First-principles data

formula	space group	case	theory	remark	result
coherent epitaxial film of Al₀.₂₅Ga₀.₇₅N on the (0001) surface of GaN	-	Ga atom (bonded to 3 N at 1.95 to 2.00 Å; 1.9 Å from the defect's centre; 4.1 Å into the GaN from the interface at the N face (000-1) of GaN) at an N vacancy (charge 0; spin moment 1 μB; 3.6 Å into the GaN from the interface at the N face (000-1) of GaN) in a stack	PBEsol ΔSCF on HSE06 geometries	atoms' shifts narrowly missed their lab check; one small model of the interface; the alloy is an ordered stand-in; the mean of any spin-split line; includes a move of the unpaired electrons, which photoemission may not show	Ga 2p CLS vs. the mean BE in the defect-free GaN interior -0.23 eV
monoclinic HfO₂	P2₁/c, #14	(Ca_Hf + Va_O) complex, charge +1, spin 1/2, on the O site with 3 Hf at a mean 2.08 Å, about C1 symmetry, nucleus: Hf with 7 O at 2.04 to 2.23 Å, 2.23 Å from the atom with the most spin	HSE	this charge is never the stable one; the isotropic part lacks core polarization	smallest-magnitude principal value of the ¹⁷⁷Hf hyperfine tensor -16.4 MHz; hafnium-177 hyperfine interaction tensor eigenvalue with the middle absolute value -17.1 MHz; largest-magnitude principal value of the ¹⁷⁷Hf hyperfine tensor -18.6 MHz
amorphous InGaZnO₄ generated with a cooling rate of 270 K/ps	-	H atom (neighbours Ga at 1.79 Å (which has 5 O), In at 1.97 Å (5 O); nearest O at 2.45 and 2.56 Å) at an O vacancy with one H 3.7 Å away (charge 0; as H on metal; the missing O was bonded to 2 In and 1 Ga; the metals nearest to the vacant site are In at 2.0 Å, Zn at 2.2 Å, Zn at 2.6 Å, Zn at 2.7 Å and Ga at 2.9 Å)	HSE06 on r²SCAN geometries	a learned potential made the glass; it may ionize in a larger cell	local s spin magnetization inside the PAW sphere 0.007 electrons
CH₂ adsorbed on Si-terminated MnP-structured RhSi(011) (b < a < c) precovered with 12.6 Si nm⁻²	-	1.58 nm² cell	rev-vdW-DF2	the search may have missed a lower arrangement of the layer	shortest C-Si distance (adsorbate C, surface Si) 1.91 angstrom; C–H bond distance in the adsorbate 1.10 angstrom
reaction Ni(CH2CHCH2)(Cp)* → Ni(Cp)* + CH2CHCH2* on Ni-terminated δ-Ni2Si(100) (axes b < a < c) precovered with 22.9 Ni per nm²	-	1.05 nm² cell	harmonic transition-state theory on RPBE//rev-vdW-DF2	the barrier may be too high, as the path starts above the reactants' lowest state; the program warned about an electronic state; no saddle was found on the path; may be too fast, as any rise to the separated fragments isn't counted	log10 of the fraction of gas-phase collisions with the surface that lead to reaction at 300 °C 0.0
amorphous phase of In-Ga-Zn-O with 1:1:4 cation stoichiometry	-	O atom (bonded to 1 In, 2 Ga and 1 Zn; 2.83 Å from the defect) at an O vacancy holding one H (charge -1; as H on metal; the missing O was bonded to 1 In and 2 Zn; nearest metals Zn at 1.6 Å, Zn at 1.8 Å, In at 1.8 Å, In at 2.8 Å and Zn at 2.8 Å)	r²SCAN	not checked against measurements; a learned potential made the glass; metals trap two of the electrons, and in HSE06 such forms are almost never as stable as charge +1; without the cell's charged background, about 0.2 eV higher per unit of positive charge; with the core hole its sign may differ	initial-state O 1s core-level shift (CLS) from the mean O binding energy in the defect-free film 0.32 eV; defect-induced initial-state shift in the O 1s binding energy of the same atom 0.06 eV
N replacing O near the interface of an amorphous Al₂O₃ layer on amorphous InGaZnO₄	-	0.4 Å into the amorphous Al2O3 from interface 2, at a site bonded to 2 Al + 2 In	r²SCAN	one site in one model; a metastable level in HSE06; the glass itself may hold the carrier; the same calculation in HSE06 missed its lab check	(0/-1) charge transition level above the a-InGaZnO₄ VBM 0.95 eV
polar orthorhombic (Pca21) ZrO2 with Y on 12.5% of the cation sites and compensating vacancies on 3.12% of the O sites	-	(001) film at -2% biaxial strain, one quasi-random Zr28Y4O62 cell, single domain, axis 1 the long one and 3 along the polarization as counted from fluorite	r²SCAN+rVV10	a more distorted form of the stress-free polar phase is lower; linear only in small strains	clamped-ion elastic stiffness constant c33 444 GPa
the gas-phase protolysis Ti(CH3)Cl3 + CH3CH(CH3)OH → Ti(CH3CH(CH3)O)Cl3 + CH4	-	-	PBE0-D3(BJ)//ωB97X-D3(BJ)	the same calculation in ωB97M-V missed its lab check on transition metals' reaction enthalpies	H(products) − H(reactants) at 298 K -180.4 kJ/mol
alpha-Ga₂O₃	R3̄c, #167	Ptᵢ	r²SCAN with HSE06 band edges	a lower state may be missing; spin-orbit coupling matters here, and is left out; less sure for a partly filled d or f shell; an unsure finite-size correction; a charge may not be stable; the host's gap may be too narrow	(3+/2+) level relative to the valence band maximum 2.67 eV; (3+/2+) level's depth below the conduction band minimum 1.97 eV
gaseous SbCl2(OiPr)⁺	-	doublet, cation of: dichloro(isopropoxo)antimony	ωB97X-D3(BJ)	the ion is at best metastable	q_Hirshfeld(Sb) 0.70 e; lowest Hirshfeld partial charge on any Cl atom -0.07 e; maximum Hirshfeld partial charge among the Cl atoms -0.06 e; sum of Hirshfeld atomic charges over the isopropoxido ligand 0.43 e; Hirshfeld atomic spin population of antimony 0.01; minimum stockholder (Hirshfeld) spin population at an individual Cl atom 0.00
Ag_3 cluster adsorbed on Rh(111)	-	lowest form found, unreacted with the surface	GGA-PBEsol	the same calculation in r2SCAN+rVV10 missed its lab check	Eb = [n E_adatom/slab − E_cluster/slab − (n − 1) E_slab]/n 0.18 eV; detachment energy of one atom to an isolated adatom 0.36 eV; excess energy per atom relative to the bulk metal 0.12 eV; mean adsorption energy per atom relative to free atoms (positive = exothermic) 2.97 eV